Simulation summary

hydroxylated (101) face of α-cristobalite SiO2 with 4.9 OH nm⁻² present as single silanols, band of the bend of SH bonded to Hf (mixed with the bend of OH bonded to Hf and Si; one mode per cell) at the reacting site after the step O-Hf(OMe)3* + H2S → O-Hf(OMe)2(SH)* + MeOH (earlier: Hf(OMe)4 monomer binds at O-H and loses OMe as MeOH), simulation cell of 1.6 nm² by rev-vdW-DF2 (remark: not checked against measurements; the product may have lower forms; less sure, as it couples to atoms that were held) -> per-cell infrared absorption intensity for light polarized normal to the surface 5.7 km/mol